compound  space group  system  functional  remark  result
Al2AsSb  I-42d  +2.4% biaxial strain in the (001) plane  DD-r2SCANH  -  calculated band gap 1.67 eV
Al3 Ge2 Li1 Y3  P-62m  -  r²SCAN  -  calculated band gap 0.00 eV
Ga2Al3P4As  Imm2  +2.4% biaxial strain in the (010) plane  GGA-PBEsol  -  volume 21.5 Å³/atom
C5 Si3 Ta2  P3m1  -  HSE  -  density of states within about 0.2 eV of the Fermi level 0.241 states/eV per atom
Au3 Pd1  I4/mmm  -  r²SCAN  -  resistivity times mean free path, ρλ (in the basal plane) 10.37 10⁻¹⁶ Ω m²; resistivity times mean free path, ρλ (along c) 10.44 10⁻¹⁶ Ω m²
Al1 B4 N5  Imm2  -  GFN1-xTB (tight binding)  -  transverse speed of sound in a polycrystal 8.101 km/s; elastic Debye temperature 1400 K
Bi1 In1 S2  R3m  -  DFT-LDA  -  volume 24.7 Å³/atom
Cd1 Ge1 K2 S4  C2  -  HSE  -  calculated band gap 3.39 eV
Ge1 Li1 Rh1 Ti1  F-43m  in the unit cell of LiHfRhGe  revPBE0  -  calculated band gap 2.42 eV
Al3 Cu1 Ni1 Pt1  P4mm  -  PET-OMat-S (machine-learned potential)  -  formation energy -0.60 eV/atom
Ir1 Nb8  I4/mmm  -  GGA-PBEsol  -  lowest optical phonon at the zone centre (negative if imaginary) 104.5 cm⁻¹
L12 VNi3  Pm-3m  -  SevenNet-l3i5 (machine-learned potential)  -  longitudinal speed of sound in a polycrystal 5.993 km/s; transverse speed of sound in a polycrystal 2.727 km/s; elastic Debye temperature 409.1 K
Ag1 Se2 Y1  C2  -  GGA-PBEsol  -  calculated smallest direct gap 1.702 eV
iron chromium sulfide  C2/m  -  r2SCAN-L  -  calculated band gap 0.00 eV
Ni2 Te1 Y2  P-6m2  -2% isotropic strain within the (0001) plane  HSEsol+SOC  -  density of states within about 0.2 eV of the Fermi level 0.684 states/eV per atom; energy relative to the unstrained cell 5.358 meV/atom; mean in-plane stress, positive in tension -2.165 GPa
Ag1 Cu2 Ir1  Pmm2  -  PET-OMAD-S (machine-learned potential)  without LO-TO splitting  highest zone-center phonon frequency 238 cm-1
Al2Ga3N3O3  Pmm2  -  r²SCAN  -  volume 11.9 Å³/atom
LaCu3B  Pm-3m  -  BLYP  -  volume 16.4 Å³/atom
Ba1 Cu1 Sn3  I4mm  -  PET-OMat-S (machine-learned potential)  -  shear modulus (Hill average) 16.53 GPa; Young's modulus (Hill average) 44.37 GPa; elastic constant C11 61.27 GPa; elastic constant C12 46.11 GPa; elastic constant C13 34.69 GPa; elastic constant C33 67.97 GPa
H6 K2 Sn1  Fm-3m  -  r²SCAN  -  formation energy -0.05 eV/atom
B1 F1 S1  P3m1  in the unit cell of BSeF  DD-PBE0  -  calculated smallest direct gap 6.080 eV
Ga1 Ti3 Zn2  P4/mmm  +0.75% isotropic strain within the (001) plane  HISS  -  calculated band gap 0.00 eV
KTlI2  R3m  -  SG4  -  elastic Debye temperature 100.7 K
Ba2 S6 Sn1 Ti1  Fm-3m  -  r²SCAN  -  volume 23.9 Å³/atom